crystal, case, functional, remark, XPS binding-energy shift of Si 2p from the same atom's defect-free value [eV]
SiO2/Si(001) interface at a compressive biaxial strain of 1.5%, Si atom (bonded to 4 Si at 2.33 to 2.34 Å; 2.6 Å from the defect's centre; 8.9 Å into the Si from the interface) at interstitial H (charge -1; 9.0 Å into the Si from the interface) in a stack, HSE06 ΔSCF, atoms' shifts narrowly missed their lab check; one small model of the interface; the frozen core made Si's shifts 12% too large in test molecules, -0.59